With HSEsol, we obtain for Tl3SeF(010) (space group P2_1/m, no. 11) (8.5 Å thick) an ionization potential of 4.72 eV.
Calculations on F_O (next to 1 Fe and 1 Mn) in FeMnSr3O7 (space group I4mm, no. 107) (sublattice concentration 1/28) with DFT (PBEsol) (remark: doubtful) yield a substitution energy of -1.63 eV.
Calculations on Ta_Ti in TiCrAgS4 (space group I2_12_12_1, no. 24) (sublattice concentration 1/4) with mBEEF (remark: doubtful: the moment doesn't fit the electron count, so bands are partly filled on this k-mesh) yield a total magnetic moment per cell of 12.77 μ_B and a maximum local spin moment of 3.074 μ_B.
With rev-vdW-DF2, we obtain for Mo2V6Nb (space group C2/m, no. 12) a DOS within ~0.2 eV of E_F of 1.286 states/eV per atom.
Calculations on As_Ge in Fe2Mn4GeSi (space group P-4m2, no. 115) (sublattice concentration 1/4) with r2SCAN meta-GGA (remark: doubtful: the run may have ended in a false, metastable or unconverged electronic or spin state) yield a DOS within ~0.4 eV of E_F of 0.647 states/eV per atom, a spin polarisation of the electronic states near the Fermi level of -4.32 %, a total magnetic moment per cell of 64.92 μ_B and a maximum local spin moment of 3.388 μ_B.
Calculations on Li substituting for Ag in BaAgTeF (space group P4/nmm) (1 in 8) with r2SCAN meta-GGA yield a lattice parameter a of 4.542 Å, a c lattice constant of 9.712 Å, a mean dopant-site bond length (CN = 8) of 3.045 Å and a relative change in mean atomic volume of -0.101 %.
Calculations on Zn4CdS2Se3(11-20) (space group R3m, no. 160) (7.9 Å thick) with HISS yield an ionization potential of 6.82 eV.
Calculations on V_C^{0} (next to 6 Ti) in Ti2HfC2N (space group P3m1, no. 156) (54 atoms per supercell) with r2SCAN meta-GGA yield a mean radial displacement of the defect's first coordination shell (positive outward) of 0.138 Å and a maximum change in position of a host atom of 0.159 Å.
With HSE06 hybrid DFT, we obtain for the (11-20) surface of TiSiC2 (space group R3m) (7.9 Å film) (remark: doubtful: the cells may differ in a second way, such as a distortion that only some of them made, so their differences needn't come from the stated change) a calculated min. direct gap of 0.732 eV.
Calculations on AlCa2Sr(110) (space group P4/mmm, no. 123) (5.3 Å thick) with DFT-LDA yield a calculated VBM–CBM gap of 0.00 eV.
Calculations on Al3Pt4Ca2Si (space group P-4m2, no. 115) with TM yield a DOS within ~0.4 eV of E_F of 0.471 states/eV per atom.
Calculations on BAl3N2As2 (space group Cm, no. 8) with DFT (PBEsol) yield a volume per atom of 13.9 Å³ per atom.
Calculations on the (100) surface of CoIn2 (space group Fddd) (5.2 Å film) with r2SCAN meta-GGA yield a calculated VBM–CBM gap of 0.00 eV.
With DFT (PBEsol), we obtain for Au_Ru in NiRuHfSc (space group F-43m, no. 216) (sublattice concentration 1/8) a substitution energy of 0.38 eV.
With HSE06+D3(BJ), we obtain for Cl substituting for Se (site 2 of 3) in InGa3TeSe3 (space group P3m1) (1 in 12) (remark: doubtful: it includes the strain energy of another functional's geometry) a substitution energy of 0.99 eV.
Calculations on LaCaBa(100) (space group P4/nmm, no. 129) (3.9 Å thick) with DFT (PBEsol) (remark: doubtful: a label or description may not fit the structure that was computed) yield a workfunction of 2.49 eV.
With Stillinger-Weber (force field), we obtain for ZnCd4STe4 (space group Imm2, no. 44) a B_0 of 48 GPa.
With r2SCAN+SOC, we obtain for Hg substituting for Al (next to 3 Ir, 2 Ni and 3 Rh) in IrRhNiAl3 (space group P3m1) (1 in 18) a DOS within ~0.4 eV of E_F of 0.476 states/eV per atom.
With PBEsol+DMFT, we obtain for ScZrRuIr (space group Imm2) a maximum long-time d-shell magnetic moment in the paramagnetic phase of 0.059 μ_B, a maximum short-time (τ = 0) d-shell moment of 1.453 μ_B and a quasiparticle mass renormalization of 1.067.
With DFT (PBEsol), we obtain for ScZrIn (space group P63/mmc) a G_H of 45.32 GPa, a Hill-averaged Young's modulus of 116.3 GPa, an elastic stiffness c11 of 149.8 GPa, an elastic stiffness c12 of 78.28 GPa, an elastic stiffness c13 of 47.57 GPa and an elastic stiffness c33 of 159.4 GPa.
With r2SCAN meta-GGA, we obtain for Te_Sn^{0} in Sn2SrTe3 (space group P-3m1, no. 164) (24 atoms per supercell) a mean radial displacement of the defect's first coordination shell (positive outward) of 0.082 Å and a maximum change in position of a host atom of 0.201 Å.
With r2SCAN meta-GGA, we obtain for the (11-20) surface of Co2AgCu (space group R3m) (5.2 Å film) a DOS within ~0.2 eV of E_F of 0.600 states/eV per atom, a spin polarisation of the electronic states near the Fermi level of -44.40 % and a maximum local spin moment of 2.115 μ_B.
With vdW-DF-cx, we obtain for Hg2CuTi-type CoMn2Ge(110) (8.0 Å thick) (remark: doubtful: the run may have ended in a false, metastable or unconverged electronic or spin state) a magnetic moment of 1.15 μB per atom.
With HISS, we obtain for the (001) surface of Hf2CuSi4 (space group Cmcm) (7.3 Å film) a calculated VBM–CBM gap of 0.00 eV.